compound  space group  functional  remark  E<sub>mix</sub> (ref. ZnS and CdS, both F-43m) [meV per atom]
ZnCd<sub>3</sub>S<sub>4</sub>  No. 215  LDA  doubtful: it includes the strain energy of another functional's geometry  9.804